## CsCuTe (P-6m2)
TASK results
conduction-band effective mass: 0.15 m0

## AgHf₂LiPd₂ (Amm2)
GGA-PBEsol results
Debye temperature from elastic constants: 276.7 K

## Br₂Cl₄CsLiSn (C2)
HSE06 results
calculated energy band gap: 3.86 eV

## LaPRh₂Si₂ (I4/mmm)
HSE06 results
calculated energy band gap: 0.00 eV

## AlInN₄Sc₂ (Cmmm), -3% biaxial strain in the (100) plane
r²SCAN results
cell volume per atom: 10.5 Å³ per atom

## AgLiS (F4̄3m)
GGA-PBEsol results
cell volume per atom: 17.1 Å³ per atom

## BeMn₃Se₄ (R3m)
r2SCAN+rVV10 results
remark: not the ground state
maximum site-projected spin moment: 4.515 μ_B

## F₆HfKTl (P312)
vdW-DF3-opt2 results
conduction-band effective mass: 1.21 m0

## AgInS₂ (P3m1)
GGA-PBEsol results
Voigt–Reuss–Hill shear modulus: 17.91 GPa
modulus of elasticity (Hill average): 49.76 GPa
C11: 98.98 GPa
C12: 54.48 GPa
C13: 57.79 GPa

## ordered Ge₀.₂Si₀.₈C (I4̄m2), on the lattice of SnSi4C5
GGA-PBEsol results
calculated minimum vertical band gap: 1.520 eV

## IrLiNb (P6̄2m)
SG4 results
remark: doubtful
mean density of states in a window of roughly ±0.2 eV centred on EF: 0.777 states/eV per atom

## Bi₄HgSi₂Zn (I4̄)
GGA-PBEsol results
calculated energy band gap: 0.00 eV

## IrMg₃Si₂Y₃ (P6̄2m)
PET-OMat-S (machine-learned potential) results
E_f: -0.65 eV per atom

## Cu₂NiO₄Si (P2/m)
PBEsol+U results
maximum site-projected spin moment: 1.758 μ_B

## CoLa₂NiSe₆ (R3̄)
LDA results
E_f: -1.04 eV per atom

## O₃SnSr (R3̄)
GW (G₀W₀@HSE06) results
calculated energy band gap: 5.28 eV
lab value: O3SnSr (Pnma): band gap 3.93 eV

## Ba₂CaS₃ (Immm), on the lattice of Ba2SrS3
GGA-PBEsol results
mean nearest-neighbor separation: 3.036 Å
⟨dNN⟩ (Ca site, 6-fold coordination): 3.013 Å

## Br₄Cs₅H (C2/m)
SevenNet-l3i5 (machine-learned potential) results
cell volume per atom: 47.7 Å³ per atom

## ScCuSe2 (P-421m), on the lattice of ScCuS2
r2SCAN+D3(BJ) results
remark: without LO-TO splitting
maximum zone-center phonon frequency (no LO-TO splitting): 322 cm^-1

## ordered AlAs₀.₅Sb₀.₅ (P4̄m2), -0.5% uniaxial strain along [110]
GGA-PBEsol results
strain energy: 0.127 meV/atom
axial stress under uniaxial loading (tensile positive): -0.308 GPa

## NbNi₂ (P6/mmm)
GGA-PBEsol results
cell volume per atom: 12.6 Å³ per atom

## GaIr₂Ti (I4/mmm)
r²SCAN results
cell length a: 4.077 Å
c-axis lattice parameter: 6.885 Å
density: 14.57 g/cm³
mean nearest-neighbor separation: 2.668 Å

## Al₃BiIn₃P₅ (P3m1)
HSE06 results
remark: doubtful: it includes the strain energy of another functional's geometry
E_f: -0.35 eV per atom

## BiCdInMg (Pmmm), -2.4% uniaxial strain along [001]
r2SCAN+SOC results
calculated energy band gap: 0.00 eV